First-principles data

[DFT (r2SCAN)] indium nitride [P63mc], threading mixed (a+c) dislocation, Burgers vector 1/3⟨11-23⟩, line along [0001], glide plane (1-100), core structure: 5/7 ring, dipole array with cores 21 Å apart (remark: not checked against measurements; the cell has little or no gap, so it may not be converged): shortest In-N bond length at the dislocation core = 2.09 Å, largest In–N bond distance in the core region = 2.43 Å